We ran GGA-PBE on monoclinic Ni2InSb in P21, no. 4 and found that its mean atomic volume is 17.2 A^3/atom.
When tetragonal NaBiHf2O6 in P4/mmm, no. 123 is calculated with PBE0@PBE, the theoretical lowest direct bandgap is 4.830 eV.
We ran MACE-MPA-0 (machine-learned potential) on Hf2TaC3 in C2/m (C2/m order with 44% unlike pairs) and found that its energy per atom referenced to the C2/m-ordered phase with 50% unlike pairs is -9.792 meV atom⁻¹.
We ran r²SCAN+rVV10 on trigonal HfSi3C2Ge2 in P3m1, no. 156 and found that its electronic density of states near the Fermi level (within about 0.2 eV) is 0.255 states/eV per atom.
When monoclinic Cd4Mn2Se3Te3 in Pm, no. 6 (ε_biax = -2.4% in the (001) plane) is calculated with GGA-PBE, the maximum site-projected spin moment is 4.298 μ_B, the E_strain is 8.430 meV atom⁻¹ and the mean in-plane stress (negative in compression) is -1.792 GPa.
We ran GGA-PBEsol on cubic pyrochlore Sc2Ge2O7 (ε_biax = -0.8% in the (111) plane) and found that its theoretical lowest direct bandgap is 3.870 eV.
We ran GGA-PBE on tetragonal Tb2Fe3MnGe4 in P-4m2, no. 115 and found that its formation energy from the elements is -0.47 eV/atom.
When monoclinic BaSrHfTiO6 in Cm, no. 8 (-1% uniaxial deformation along [001]) is calculated with r²SCAN, the E_strain is 1.226 meV atom⁻¹ and the uniaxial stress (+ tensile, − compressive) is -2.775 GPa.
We ran PET-MAD-S 1.6 (machine-learned potential) on Cu2S in I41/amd (+1.5% biaxial strain in the (001) plane) and found that its E_strain is 1.775 meV atom⁻¹ and its mean in-plane stress (negative in compression) is 1.250 GPa.
We ran SevenNet-l3i5 (machine-learned potential) on OsSbS in P21/c and found that its mean atomic volume is 19.0 A^3/atom.
We ran GGA-PBEsol on a two-dimensional crystal of TaS2 (biaxially strained in plane by +0.75%) and found that its lowest zone-center optical phonon frequency (negative if imaginary) is 223.2 cm^-1.
We ran HSEsol on monoclinic SnPSe3 in P21/c, no. 14 (-1% uniaxial deformation along [100]) and found that its theoretical E_gap is 1.89 eV. Measurements on unstrained SnPSe3 (P21/c) find a band gap of 1.73 eV (single crystal).